Simulation summary

AlB2-type MgB2, point defect Mo_{Mg}, on 1 of 8 sublattice sites by PBEsol+DMFT => largest lasting magnetic moment of any d shell in the paramagnetic regime 0.417 Bohr magnetons, maximum instantaneous local moment of a d shell 1.778 Bohr magnetons
Fe6CoPt2Ni in P4mm by PBEsol+DMFT => largest lasting magnetic moment of any d shell in the paramagnetic regime 2.617 Bohr magnetons, maximum instantaneous local moment of a d shell 2.835 Bohr magnetons
MoPd9Ag2 in P4/mmm by PBEsol+DMFT => largest lasting magnetic moment of any d shell in the paramagnetic regime 0.457 Bohr magnetons, maximum instantaneous local moment of a d shell 1.905 Bohr magnetons
Fe5Ge3 in Im-3m by PBEsol+DMFT => largest lasting magnetic moment of any d shell in the paramagnetic regime 2.312 Bohr magnetons, maximum instantaneous local moment of a d shell 2.570 Bohr magnetons
n = 2 Ruddlesden–Popper Sr3Ti2O7, point defect W_{Ti}, on 1 of 4 sublattice sites by PBEsol+DMFT => largest lasting magnetic moment of any d shell in the paramagnetic regime 0.161 Bohr magnetons, maximum instantaneous local moment of a d shell 1.275 Bohr magnetons
LiCaCoH6, (110) surface slab, approximately 9 Å thick, with Br on the outermost H sites by PBEsol+DMFT => largest lasting magnetic moment of any d shell in the paramagnetic regime 0.700 Bohr magnetons, maximum instantaneous local moment of a d shell 1.294 Bohr magnetons
MnSn2 in I4/mcm by PBEsol+DMFT => largest lasting magnetic moment of any d shell in the paramagnetic regime 2.845 Bohr magnetons, maximum instantaneous local moment of a d shell 3.183 Bohr magnetons
SrRuFeO6 in P312, point defect Mn_{Fe}, on 1 of 6 sublattice sites by PBEsol+DMFT => largest lasting magnetic moment of any d shell in the paramagnetic regime 2.882 Bohr magnetons, maximum instantaneous local moment of a d shell 3.130 Bohr magnetons
Hf2ZrNbN4(11-20) surface in R-3m, film thickness 6.3 Å by PBEsol+DMFT => largest lasting magnetic moment of any d shell in the paramagnetic regime 0.196 Bohr magnetons, maximum instantaneous local moment of a d shell 1.653 Bohr magnetons, quasi-particle mass in units of the bare band mass 1.044
Ir5Co(10-10) surface in P-62m, film thickness 12.1 Å by PBEsol+DMFT (remark: not the ground state) => largest lasting magnetic moment of any d shell in the paramagnetic regime 0.593 Bohr magnetons, maximum instantaneous local moment of a d shell 1.589 Bohr magnetons, quasi-particle mass in units of the bare band mass 1.236
Pt4Ni4Ga(110) surface in I4/mmm, film thickness 11.1 Å by PBEsol+DMFT => largest lasting magnetic moment of any d shell in the paramagnetic regime 0.504 Bohr magnetons, maximum instantaneous local moment of a d shell 1.053 Bohr magnetons, quasi-particle mass in units of the bare band mass 1.884
NaCuZr2F11 in P-1 by PBEsol+DMFT => largest lasting magnetic moment of any d shell in the paramagnetic regime 0.974 Bohr magnetons, maximum instantaneous local moment of a d shell 0.990 Bohr magnetons